When the gas-phase reaction Ru(cyclo[CHCHCHCHN])(EtCp) + SiF(OSiH3)3 → Ru(cyclo[CHCHCHCHN])F + Si(OSiH3)3(cyclo[C(CH2CH3)CHCHCHCH]) (second reactant: a molecular model of a fluoride; surface modeled: silica) is calculated with r2SCAN-D4//ωB97X-D3(BJ) (remark: not checked against measurements), the ΔH of reaction at 298 K is 383.5 kJ mol⁻¹. We ran r2SCAN ΔSCF on r2SCAN+rVV10 geometries on a Ga atom (in C2H5Ga; bonded to C, and to 4 O of the surface) of the adsorbed product of the step O-H* + O-GaEt2* → (O)2GaEt* + C2H6 (earlier: GaEt3 binds at O-H and loses Et as C2H6) on OH-covered β-Ga2O3(010) (terminal hydroxyl density 5.8 nm⁻², bridging hydroxyl density 5.8 nm⁻²) (0.73 nm⁻² coverage) (remark: its lab check passed, but had no case like this; the product may have lower forms) and found that its XPS chemical shift of Ga 2p3/2 from the substrate component is -0.42 eV, its Ga 2p3/2 CLS in the initial-state approximation, relative to the substrate peak is -0.44 eV and its final-state (screening) contribution to the Ga 2p3/2 binding energy shift from the substrate line is 0.02 eV. We ran optB86b-vdW on r2SCAN geometries on vacancy-mediated Fe diffusion in Ni2Al3 (space group #164) (replacing nickel, with a nickel-site vacancy as its partner) (remark: not checked against measurements; the whole cell distorts, so it may depend on the cell's size; activation energies built on it missed their lab check) and found that its migration barrier within the (001) plane is 2.71 eV, its upper bound on the 3D migration barrier is 2.71 eV and its energy of the highest solute–vacancy exchange transition state above the lowest-energy solute–vacancy pair is 2.71 eV. We ran LAK on r2SCAN geometries on an O atom (bonded to 2 In and 2 Zn; 3.54 Å from the defect) at an O vacancy holding one H (charge +1; as H on metal; the missing O was bonded to 1 In, 2 Ga and 1 Zn; nearest metals Ga at 1.9 Å, In at 2.4 Å, Zn at 2.5 Å, Ga at 2.6 Å and Ga at 3.5 Å) in a-In–Ga–Zn–O with cation ratio In:Ga:Zn = 3:2:1 (remark: such values missed their lab check; a learned potential made the glass) and found that its ¹⁷O quadrupole coupling C_Q (eQV_zz/h) is 2.86 MHz.